First-principles data

## ClF$_{3}$(ads) on Si$_{0.5}$Ge$_{0.5}$(100)-(2×1)-H, with two H per dimer, one on each atom, coverage 0.82 per nm², reacted: split into Cl (on Si) and 3 × F (on Si), 3 Cl-F bonds opened
r²SCAN+rVV10 results
remark: not checked against measurements; one random arrangement of the alloy; other products may be lower
adsorption energy with surface reaction, referenced to the gas-phase molecule (exothermic negative): -10.01 eV

## clean InAs(001)-β2(2×4), reaction 2 As (top layer) → As2(g) + a dimer vacancy (desorption of a group V dimer) at the two atoms of one dimer (bare As and bare As), top-layer dimer, 2.96 nm² cell
r²SCAN+rVV10 results
remark: not checked against measurements; for the first to leave a perfect terrace
reaction energy ΔE$_{r}$ to the isolated products: 2.94 eV

## fluorinated MgO(111), with 13.1 bridging F per nm², surface O atom (bonded to 6 Mg; 2.2 Å below the surface's top heavy atom; one of 12 alike)
r²SCAN+rVV10 results
bonded O–Mg distance: 2.10 Å

## 4H-SiC (space group P63mc), Sc on Si's site, on the quasi-cubic site of Si, net spin 1 μB at charge 0 and 0 μB at charge -1
HISS results
remark: from an extrapolated curve; such barriers missed their lab check, and real ones can be far lower
hole capture barrier E$_{b}$ (classical, CCD, initial charge state q = -1): 0.03 eV

## Ru(0001) (bare) versus SiOCH, represented by methylated amorphous SiO$_{2}$ with 2.8 Si–CH$_{3}$ and 1.4 OH per nm², initial uptake of (2,4-dimethylpentadienyl)(ethylcyclopentadienyl)ruthenium after the inhibitor aniline (100 Pa; a layer with a one-molecule gap in each cell wherever it stays), under 10 Pa of precursor
transition-state theory on r²SCAN+rVV10 (no better than guessing on published processes) results
remark: this method missed its lab check on sticking probabilities; first steps on ideal surfaces, not a film's selectivity; one patch of a glass that a learned potential made; the limits are for a further step that takes 1 s or no time; the slab may have a lower form; this approach missed its lab check on selectivity; uptake on Ru(0001) may be too high; uptake on SiOCH is rough
lower bound on the base-10 logarithm of the uptake rate on Ru(0001) relative to SiOCH at 150 °C: 11.2
upper bound on log10 of the uptake-rate ratio, Ru(0001) to SiOCH, at 150 °C: 12.7

## oxygen vacancy (V_O) close to the interface between amorphous HfO$_{2}$ and amorphous InGa$_{3}$Zn$_{2}$O$_{8}$, site with 2 Ga and 1 Zn neighbors in amorphous InGa$_{3}$Zn$_{2}$O$_{8}$, 5.0 Å away from interface 1
DFT-r2SCAN results
remark: one site in one model; one charge is only metastable; includes a wider rearrangement of the stack; a lower structure may be missing; the same calculation in HSE06 missed its lab check
(+2/+1) charge transition level above the VBM of amorphous InGa$_{3}$Zn$_{2}$O$_{8}$: 3.61 eV

## 1,3-dimethylimidazol-2-ylidene adsorbed on amorphous SiO2 with 4.1 F per nm², molecular adsorption, coverage 0.69 nm⁻²
r²SCAN+rVV10 results
remark: one small patch, and a learned potential made the glass; the surface is metastable, as it has a lower form
Bader net charge on the adsorbed molecule or its fragments: 0.13 e
vacuum energy level shift on adsorption: -0.85 eV

## fcc Cu(001) / bcc Mo(001) junction, from bottom to top, interface supercell of 8:5 surface cells, strain no more than 0.8%, close-packed rows 18° off those of the crystal before
RPBE results
remark: the same calculation in r2SCAN missed its lab check; an idealized interface
W$_{a}$ for Mo over Cu: 2.67 J/m^2

## the gas-phase ligand exchange Mo(CH2CHCH2)Cp(CO)2 + Al(CH3)3 → Mo(CH2CHCH2)(CH3)(CO)2 + Al(CH3)2Cp
ωB97X-D3(BJ) results
bond length r(Mo–C) (reactant 1, reacting bond): 2.29 Å
Mo-C Mayer BO (reacting bond, reactant 1): 1.94
Hirshfeld stockholder charge of the first reactant's molybdenum atom: 0.38 e
length of the aluminum–carbon bond that reacts in the second reactant: 1.96 Å
MBO(Al–C) for the reacting bond in the second reactant: 1.05
Al Hirshfeld charge (reactant 2): 0.59 e

## the gas-phase dissociation Ir(CO)3(NO)⁺ → Ir(CO)2(NO)⁺ + CO
ωB97M-V//ωB97X-D3(BJ) results
remark: not checked against measurements; far from the other functionals
0 K dissociation energy: 1.81 eV

## the gas-phase reaction GeBr2 → GeBr + Br
CCSD(T)//PBE0-D3(BJ) results
bond dissociation enthalpy at 298 K: 327.3 kJ/mol

## model 4 of the SiO$_{2}$/Si(001) interface, O atom (bonded to 3 Si at 1.71 to 1.81 Å; 1.7 Å from the defect's centre; 2.8 Å into the amorphous SiO2 from the interface) at a Si dangling bond (backed by three O) (charge +1; 3.4 Å into the amorphous SiO2 from the interface) in a stack
HSE06 ΔSCF results
remark: atoms' shifts narrowly missed their lab check; one small model of the interface
change in the same atom's O 1s binding energy on introducing the defect: 3.09 eV

## gaseous Ir(NMe2)2⁺, triplet, cation of: bis(dimethylamido)iridium
ωB97X-D3(BJ) results
remark: a ground state's spin is unsure
Ir(center)–N(ligand) distance: 1.854 Å
nitrogen–iridium–nitrogen angle: 133 degrees

## amorphous InGaZnO4 of low density (5.53 g/cm³), O atom (bonded to 2 In and 2 Zn at 2.05 to 2.14 Å), defect-free, quenched sample 6
r²SCAN with semicore states results
remark: such values missed their lab check; a learned potential made the glass
¹⁷O quadrupolar coupling constant C_Q: -3.15 MHz

## CH$_{3}$Br(a) → CH$_{3}$(a) + Br(a) step on the C49-TiSi$_{2}$(021) slab terminated by Si (bulk cell with a < c < b)
RPBE//rev-vdW-DF2 results
transition-state energy referenced to the vapor-phase reactant: 0.84 eV

## isolated neutral Zn–Zn diatomic system, head-on impact, CM-frame energies, lowest electronic state obtained
scalar-relativistic Hartree-Fock results
remark: not checked against measurements
minimum interatomic separation R$_{min}$ in a collision at 1 eV: 2.369 Å
minimum interatomic separation R$_{min}$ in a collision at 3 eV: 1.949 Å
minimum interatomic separation R$_{min}$ in a collision at 10 eV: 1.557 Å
minimum interatomic separation R$_{min}$ in a collision at 30 eV: 1.268 Å
minimum interatomic separation R$_{min}$ in a collision at 100 eV: 1.007 Å
minimum interatomic separation R$_{min}$ in a collision at 300 eV: 0.780 Å

## elementary reaction Ru(acac)3(ads) → Ru(acac)2(ads) + acac(ads) on the Ru(10$\bar{1}$5) surface, acac: acetylacetonate
harmonic transition-state theory on r²SCAN+rVV10//rev-vdW-DF2 results
remark: the same calculation in rev-vdW-DF2 missed its lab check on barriers; the barrier may be too low, as DFT didn't follow the whole path; the barrier may be far too high, as the path may not begin at the reactant's lowest pose
log10 of the rate constant of the forward reaction in s⁻¹ at 200 °C: 6.3
log10 of the rate constant of the forward reaction in s⁻¹ at 300 °C: 7.4
log10 of the rate constant of the forward reaction in s⁻¹ at 400 °C: 8.2
log10 k$_{b}$ (s⁻¹ per site, unit coverages) at 300 °C: -8.4
log10 of the reaction probability per incident gas molecule at 300 °C: 0.0

## gaseous AlMe2(NH2), name: amidodimethylaluminium
B2GP-PLYP-D3(BJ)//ωB97X-D3(BJ) results
remark: not checked against measurements; more diffuse functions might bind the anion more; the ion is at best metastable
electron affinity E(optimized neutral) − E(optimized anion): -0.35 eV
vertical detachment energy (VDE) of the anion: 0.22 eV

## Si(100)-(2×1) with one OH and one H on each dimer, all OH on the same side of the dimer row, etch step (*Si)2(*SiH)Si(OH) + HF(g) → (*Si)2(*SiH)SiF + H2O(g) (HF replacing OH), 1.18 nm² supercell
HSE06-D3(BJ)//r²SCAN+rVV10 results
remark: r2SCAN+rVV10 missed its lab check on barriers
activation energy from the adsorbed state: 0.97 eV
E$_{TS}$ − E$_{separated}$ reactants: 0.28 eV
reverse barrier from the adsorbed products: 0.94 eV

## splitting of an adsorbed N$_{2}$ molecule into 2 N adatoms on N-precovered Rh(111), initial N coverage 6.0 nm⁻², supercell area of 1.01 nm²
rev-vdW-DF2 results
remark: this method missed its lab check on clean surfaces' barriers; the layer has a lower arrangement that the search missed
transition-state energy relative to the adsorbed reactant: 3.06 eV
transition-state energy referenced to the vapor-phase reactant: 2.47 eV
E$_{TS}$(covered) − E$_{TS}$(clean), both relative to the gas phase: 0.92 eV

## amorphous In-Zn-O with In:Zn = 1:3, O atom (bonded to 4 Zn; 2.49 Å from the defect) at an O vacancy holding one H (charge +1; as H on metal; the missing O was bonded to 1 In and 3 Zn; nearest metals Zn at 1.9 Å, In at 2.1 Å, Zn at 2.3 Å, Zn at 2.8 Å and Zn at 3.2 Å)
DFT-r2SCAN results
remark: not checked against measurements; a learned potential made the glass; without the cell's charged background, about 0.2 eV higher per unit of positive charge; with the core hole its sign may differ
initial-state O 1s core-level shift (CLS) from the mean O binding energy in the defect-free film: 0.33 eV
O 1s binding energy shift in the initial-state approximation, relative to the same atom without the defect: 0.48 eV

## unsupported (100) nanosheet comprising 6 cationic layers of orthorhombic Pca21-HfO$_{2}$, polarization along c, HF adsorbed on both sides, 1 per side per 25 Å² surface cell
r²SCAN+rVV10 results
remark: not checked against measurements
ratio of mid-film to bulk polar displacement along the bulk polar direction: 95 %
mid-film cation–anion polar displacement (in-plane magnitude): 0.273 Å
magnitude of the relative cation–anion displacement along the surface normal in the middle of the slab: 0.000 Å

## S substituting for Si at the coincidence interface of C54 TiSi2(001) with two sheets of graphene, one solute atom per 0.59 nm², matched at 1:4 surface cells, rotated by 0.1°, graphene strained by -2.8% and -3.4%, with a the shortest axis and c the longest
rev-vdW-DF2 results
remark: the same calculation in r2SCAN missed its lab check; an idealized interface, with no sites tried inside the graphene
Rice-Wang change in cleavage work per impurity atom (negative when embrittling), impurity left on the TiSi$_{2}$ side of the cleaved interface: -0.17 eV

## a-InGaZnO (In:Ga:Zn = 1:3:2), O atom (of a hydroxyl; neighbours Ga at 1.88 Å (which has 4 O), Zn at 1.97 Å (4 O), Zn at 2.39 Å (5 O); H at 0.981 Å; 0.98 Å from the defect) at interstitial H (charge +1; as a hydroxyl; nearest metals Ga at 2.3 Å, Zn at 2.4 Å, Zn at 2.7 Å, Zn at 2.7 Å and Ga at 3.2 Å)
LAK ΔSCF on r²SCAN geometries results
remark: a learned potential made the glass; without the cell's charged background, about 0.2 eV higher per unit of positive charge
O 1s binding energy relative to the average for oxygen in the defect-free film: 2.19 eV

## gas-phase reaction Hf(OEt)4 + NH3 → Hf(NH2)(OEt)3 + EtOH
PBE0-D3(BJ) results
remark: not checked against measurements
ΔH(298 K) of reaction: 71.2 kJ/mol
ΔS(298 K, 1 bar) for the reaction: 15 J/(mol K)

## bare wurtzite ZnO(10-10), ordered monolayer of the thiol C10H5F17S (R-SH → RS* + H*, R = 1H,1H,2H,2H-perfluorodecyl, H* on a surface anion), 1.99 × 10¹⁴ molecules/cm², 1 per cell
optB88-vdW on rev-vdW-DF2 geometries results
remark: this kind of calculation missed its lab check; such changes were mostly too negative
Φ$_{coated}$ − Φ$_{uncoated}$ (step in E$_{vac}$ at zero band bending): -0.33 eV

## pristine tungsten (110) substrate, surface W atom (bonded to 10 W, and to S of the adsorbate; level with the adsorbate-free surface's top heavy atom; one of 2 alike) beside intact adsorbed PhSH, adsorbed at an areal density of 0.88/nm²
r²SCAN on r²SCAN+rVV10 geometries results
remark: at best metastable, as a reacted form is lower
ground-state QTAIM charge of W: 0.16 e
Bader atomic charge q(W) in the core-hole final state, hole charge counted: -0.44 e
initial-state W 4f7/2 CLS range over like atoms (max − min): 0.19 eV

## diamond-cubic Ge (space group Fd-3m), vacancy of Ge next to interstitial H, at the measured lattice, charge -3, C3v symmetry, local vibrational mode: the 2nd highest of 2, a bend or wag of H across its bond to Ge, 2-fold degenerate
DFT-r2SCAN results
remark: the cell may be too small; less sure, as it changed much in a smaller cell
H→D isotope shift of the defect's harmonic vibrational frequency: -118.4 cm-1
ν(H)/ν(D) (harmonic, H → D at the defect): 1.358

## amorphous In-Ga-Zn oxide (In:Ga:Zn = 3:1:1), O atom (neighbours Ga at 1.89 Å (which has 4 O), Zn at 1.97 Å (3 O), Zn at 2.09 Å (5 O), In at 2.16 Å (5 O); 2.58 Å from the defect) at an O vacancy (charge +2; the missing O was bonded to 2 In and 2 Zn; nearest metals In at 2.2 Å, In at 2.3 Å, Zn at 2.4 Å, Zn at 2.8 Å and Zn at 3.0 Å), 1 eV broadening, energy scale calibrated to ZnO's measured peak
r²SCAN with a full core hole results
remark: such values missed their lab check; a learned potential made the glass
photon energy at which the O K-edge absorption cross section first reaches 0.25 Mb: 532.55 eV
intensity-weighted mean energy of the O K-edge absorption (528–548 eV): 538.52 eV
E$_{peak}$ (O K-edge XAS, peak 1 of 2): 535.0 eV
photon energy of O K-edge absorption peak 2 of 2: 538.5 eV

## amorphous Ga-Zn-O with Ga:Zn = 5:1, O atom (bonded to 3 Ga; 3.63 Å from the defect) at an O vacancy (charge 0; the missing O was bonded to 3 Ga; nearest metals Ga at 1.5 Å, Ga at 1.9 Å, Ga at 2.5 Å, Ga at 3.1 Å and Ga at 3.5 Å)
HSE06 on r²SCAN geometries results
remark: such values missed their lab check; a learned potential made the glass
¹⁷O quadrupolar coupling constant C_Q: 5.34 MHz

## bare NiAl(110), C atom (bonded to 2 H, and to 2 Ni and Al of the surface) of intact adsorbed CH2, coverage 1.08 per nm²
PBEsol ΔSCF on r²SCAN+rVV10 geometries results
remark: not checked against measurements
ΔBE(C 1s) vs. C bonded to 4 H in gas-phase CH$_{4}$, after adding the work function Φ of the adsorbate-free surface: -2.78 eV

## native oxide of tungsten, modeled as amorphous WO$_{3}$ with 4.1 OH per nm², reaction MoOCl4 → MoOCl3* + Cl*, 1.46 nm² surface unit cell, gas-phase pressure of 10 Pa
transition-state theory on ωB97M-V//r²SCAN+rVV10 results
remark: r2SCAN+rVV10 missed its lab check on sticking probabilities; one patch of a glass that a learned potential made; with estimated vibrations
log10 k$_{fwd}$ (k$_{fwd}$ in s⁻¹, adsorbed reactant) at 250 °C: 4.0